Crystal, System, Functional, Remark, Result
α-cristobalite SiO2(101) slab carrying 4.9 NH2 per nm² of surface, "O atom (in O2; bonded to O; accepting an H bond from N) of reacted O3 (split into H2NO (with NH2 from the slab, with no bond to the surface) and O2 (on Si)), coverage 0.61 × 10¹⁴ cm⁻²", HSE06 ΔSCF on r2SCAN+rVV10 geometries, "its lab check passed, but had no case like this; one of several forms of this termination; the surface is metastable, as it has a lower form; other products may be lower; less sure, as electrons probably drifted into a level that the hole pulls down", "O 1s core-level binding energy (CLBE, from the surface's pre-adsorption vacuum level, aligned to one measured peak) 536.68 eV; O 1s chemical shift referenced to the substrate's own O 1s line 0.38 eV"
hydroxylated monoclinic HfO2 (-111) with terminal and bridging OH densities of 2.3 and 2.3 nm⁻² respectively, "reaction O-H* + Si3H8 → O-SiH2(SiH3)* + SiH4 (first ligand exchange), simulation cell of area 1.31 nm²", HSE06-D3(BJ)//r2SCAN+rVV10, r2SCAN+rVV10 missed its lab check on barriers, "transition-state energy above the adsorbed reactants 0.87 eV; energy of the transition state with respect to the infinitely separated reactants -0.18 eV; backward activation energy from the adsorbed product complex 1.77 eV; largest energy rise from any state to any later state along the reaction coordinate, including product desorption 0.87 eV"